Task: estimate the DFT-r2SCAN result for silver thiophosphate (#31) (+3.6% biaxial strain in the (001) plane, other dimensions held).
Answer: average nearest-neighbor distance ⟨d_NN⟩ 2.262 Å, d_min(P–first shell) 2.058 Å and d_max from P to its first coordination shell 2.086 Å

Q: What does DFT-PBEsol give for VSiO4 (#109)?
A: The calculated VBM–CBM gap is 0.33 eV.

Q: What does DFT-r2SCAN give for Ga4AlP5 (R3m)?
A: The conduction-band effective mass is 0.35 m_0.

Task: estimate the PET-OMat-S (machine-learned potential) result for Ni2CoFe (#25) (-3% biaxial strain in the (001) plane).
Answer: mean atomic volume 10.6 Å³/atom

Task: estimate the DFT-PBEsol result for Ga4AsSb3 (Amm2).
Answer: mean atomic volume 27.0 Å³/atom

Q: What does DFT-PBE give for LaMg4Ca (#216)?
A: The mean atomic volume is 28.1 Å³/atom.

Task: estimate the WC result for Ni6SbTe2 (#107).
Answer: mean atomic volume 15.2 Å³/atom

Q: What does PBE0@PBE give for LaNaCs2F6 (#225)?
A: The calculated lowest direct band-gap energy E_dir is 9.566 eV.

Q: What does DFT-r2SCAN give for tantalum dioxyfluoride (#123)?
A: The formation energy is -3.14 eV atom⁻¹.

Task: estimate the DFT-PBE result for Co3PtSi4 (#38).
Answer: N(E) within ~0.2 eV of E_F 0.569 states/eV per atom, spin polarisation of the electronic states near the Fermi level -31.56 % and max. atomic spin moment m_s 0.438 μB

Q: What does DFT-PBEsol give for CSi3 (P-4m2)?
A: The mean atomic volume is 14.6 Å³/atom.

Task: estimate the DFT-r2SCAN result for B2 ZnAu (at 12 GPa).
Answer: N(E) within ~0.2 eV of E_F 0.216 states/eV per atom and mean carrier speed at the Fermi energy 15.54 10⁵ m/s

Task: estimate the PET-OMat-S+D3(BJ) (machine-learned potential) result for AlGaInSb3 (#156) (-3.6% biaxial strain in the (0001) plane).
Answer: mean atomic volume 29.4 Å³/atom

Q: What does B3LYP give for TiAlPbLaO6 (#216)?
A: The calculated lowest direct band-gap energy E_dir is 4.441 eV.

Task: estimate the DFT (LDA) result for Ag3BO3 (R32) (-1.2% uniaxial strain along [0001]).
Answer: strain energy per atom 0.383 meV atom⁻¹ and uniaxial stress σ (positive in tension) -0.808 GPa

Q: What does PET-OMAD-S (machine-learned potential) give for CdBeNCl (#156) (at 10 GPa)?
A: The lowest zone-centre optic mode frequency (negative when imaginary) is 97.79 cm^-1.

Q: What does rev-vdW-DF2 give for N2OI (#166)?
A: The formation energy is 1.56 eV atom⁻¹.

Task: estimate the MACE-MPA-0 (machine-learned potential) result for SnSiO4 (#109) (-1.2% biaxial strain in the (001) plane).
Answer: strain energy per atom 2.909 meV atom⁻¹ and half-trace of the in-plane stress tensor (compression negative) -3.891 GPa

Q: What does MACE-MPA-0 (machine-learned potential) give for AlInBN3 (#156)?
A: The mean atomic volume is 10.7 Å³/atom.

Task: estimate the MACE-MPA-0 (machine-learned potential) result for Co3Ru (#65).
Answer: modulus of rigidity (Hill average) 118.3 GPa, polycrystalline Young's modulus (Hill) 299.2 GPa, Poisson's ratio (Hill) 0.265, longitudinal wave speed c_L in a polycrystal 6.150 km s⁻¹, transverse wave speed c_T in a polycrystalline solid 3.480 km s⁻¹ and θ_D from elastic constants 506.0 K

Q: What does MACE-MPA-0 (machine-learned potential) give for an isolated sheet of HfSSe (+1.6% uniaxial strain along a shortest lattice vector)?
A: The lowest zone-centre optic mode frequency (negative when imaginary) is 111.3 cm^-1.

Task: estimate the DFT-r2SCAN result for Ta8CN7 (#6) (+3% uniaxial strain along [100]).
Answer: N(E) within ~0.4 eV of E_F 0.244 states/eV per atom, strain energy per atom 9.678 meV atom⁻¹ and uniaxial stress σ (positive in tension) 7.942 GPa

Q: What does PBEsol+SOC give for α-tin (#227) (remark: doubtful)?
A: The N(E) within ~0.2 eV of E_F is 0.075 states/eV per atom.

Q: What does PBE+D3(BJ) give for SnSbF (#187) (at 4 GPa)?
A: The volume strain ε_V is -5.090 %.